| Compound | Symmetry | Theory | Resistivity times mean free path along worst axis [×10⁻¹⁶ Ω m²] |
|---|---|---|---|
| TiS | P-6m2 | DFT (r2SCAN) | 88.9 |
| LaAu₃Ga₇ | R-3c, No. 167 | DFT (r2SCAN) | 65.0 |